Calculated properties

compound, symmetry, system, functional, result
potassium cuprate(III), Cmcm, "(100) surface, 8.9 Å film", hybrid DFT (HSE06), computed Eg^dir 2.877 eV
Mg₃Zn₃S₄Se₂, Cm, -, r2SCAN+rVV10, heat of formation -1.27 eV per atom